PBEsol predicts that the point defect Mg_Bi in Bi2Pd (space group Fm-3m) (1 in 16) has a mean density of states in a window of roughly ±0.4 eV centred on EF of 0.415 states/eV per atom. HISS predicts that Pd substituting for Pt in CaPtGa6 (space group P4/mmm) (1 in 4) has a mean density of states in a window of roughly ±0.4 eV centred on EF of 0.231 states/eV per atom. r2SCAN+SOC gives Sc4C2Bi (space group R-3m) a mean density of states in a window of roughly ±0.4 eV centred on EF of 0.562 states/eV per atom. r2SCAN-L predicts that TaMn2Ge (space group P4/mmm) has a mean density of states in a window of roughly ±0.4 eV centred on EF of 0.544 states/eV per atom, a spin polarization ratio near the Fermi energy of -71.94 % and a largest atomic spin magnetic moment of 0.616 Bohr magnetons. WC predicts that the neutral point defect Va_Zn (site 1 of 2) in Zr5Zn2Sn (space group Fmmm) (32-atom cell) has a mean density of states in a window of roughly ±0.4 eV centred on EF of 1.258 states/eV per atom. HSE06 gives the point defect Cd_Bi in Sc4GeCBi (space group P21/m) (1 in 4) a mean density of states in a window of roughly ±0.4 eV centred on EF of 0.337 states/eV per atom. PBEsol predicts that Hf3ZrTaS10 (space group P3m1) has a mean density of states in a window of roughly ±0.4 eV centred on EF of 0.228 states/eV per atom. r²SCAN gives Ba3RuN3 (space group P63/m) a mean density of states in a window of roughly ±0.4 eV centred on EF of 0.721 states/eV per atom. r2SCAN-L gives Ta5WSn2 (space group P-4m2) a mean density of states in a window of roughly ±0.4 eV centred on EF of 0.856 states/eV per atom and a ΔE_mix vs. Pm-3n W3Sn and Pm-3n Ta3Sn of -39.20 meV/atom. optB88-vdW+SOC gives Co2Cu2Ni (space group C2/m) a mean density of states in a window of roughly ±0.4 eV centred on EF of 1.024 states/eV per atom, a largest atomic spin magnetic moment of 1.603 Bohr magnetons and a largest single-atom μ_orb (magnitude) of 0.092 Bohr magnetons. r2SCAN+SOC gives Fe2GeSi (space group P4/mmm) (remark: doubtful: the average over energy may be far from the value at the Fermi level itself, and can even change the other way) a mean density of states in a window of roughly ±0.4 eV centred on EF of 0.367 states/eV per atom. vdW-DF-cx predicts that the point defect B_N (site 3 of 3) in Sc4HfN5 (space group Immm) (10% B) has a mean density of states in a window of roughly ±0.4 eV centred on EF of 0.220 states/eV per atom.